DFT results

rock-salt YN (Fm-3m)
functional: DD-r2SCANH+SOC
computed max. energy gap near EF: 1.150 eV
computed highest occupied to lowest unoccupied eigenvalue gap: 1.150 eV
lab value: band gap = 1.5 eV

orthorhombic La2Ir3CuAl4 (C222), neutral interstitial Al, vs. pure elements, 30 atoms/cell
functional: r²SCAN
energy of formation: 1.43 eV

tetragonal Sr2MgAu (P4/mmm)
functional: PET-OMat-S (machine-learned potential)
remark: without LO-TO splitting
highest-frequency Γ mode without LO–TO splitting: 156 cm^-1

monoclinic Sn2Ge7Si3 (Cm)
functional: r²SCAN
computed highest occupied to lowest unoccupied eigenvalue gap: 0.000 eV

rhombohedral Mg5Bi (R32)
functional: HSE03
density of states within about 0.2 eV of the Fermi energy: 0.441 states/eV per atom

hexagonal Co13Pt3 (P-6m2), Fe atom occupying a Pt lattice site (site 1 of 2), 1-in-9 replacement
functional: PBEsol
cell length a: 5.065 Å
cell length c: 8.155 Å
average nearest-neighbor distance at the 12-coordinate dopant site: 2.512 Å
relative change in volume per atom: -0.756 %

hexagonal YH3O3 (0001) surface, slab thickness = 8.7 Å
functional: HSE06
electron affinity: 1.07 eV

orthorhombic FeN2 (010) surface (Pnnm), slab thickness = 9.1 Å
functional: PBEsol
surface energy σ: 1.47 J/m^2

rhombohedral Y3BiO6 (R-3), In atom occupying an Y lattice site, 1-in-12 replacement
functional: SevenNet-0 (machine-learned potential)
substitutional energy: 5.14 eV

cubic Y4FeGa12 (Im-3m), neutral Ga vacancy (5-fold site), vs. pure elements, 34 atoms/cell
functional: SevenNet-0 (machine-learned potential)
energy of formation: 1.11 eV

orthorhombic NaNb3O8 (Ibam), Ti atom occupying a Nb lattice site (8-fold site), 1-in-6 replacement
functional: DD-PBE0
computed highest occupied to lowest unoccupied eigenvalue gap: 0.000 eV
total spin moment ms of the cell: 1 μB
maximum atom-resolved spin moment: 0.113 μB

trigonal CoSe2 (P-3m1), atomically thin sheet, 2L
functional: r2SCAN+rVV10
average nearest-neighbour interatomic distance: 2.347 Å
thickness between the outermost atoms: 7.889 Å
average interlayer spacing: 5.248 Å

rhombohedral Ti3PtSe6 (R-3)
functional: r²SCAN
remark: doubtful: the average over energy may be far from the value at the Fermi level itself, and can even change the other way
density of states within about 0.4 eV of the Fermi energy: 0.506 states/eV per atom

La2Zr3Zn2, (11-20) film, about 8 Å thick (on the ordered crystal's own axes)
functional: HSE06
remark: doubtful: this k-mesh is coarse for a metal
vacuum work function: 3.37 eV

tetragonal HfNbTi3C5 (110) surface (I4mm), slab thickness = 8.8 Å
functional: r²SCAN
computed electronic band gap: 0.00 eV

cubic Ti2NbIn (110) surface (Fm-3m), slab thickness = 6.9 Å
functional: LDA
remark: doubtful: it includes the strain energy of another functional's geometry
surface energy σ: 2.18 J/m^2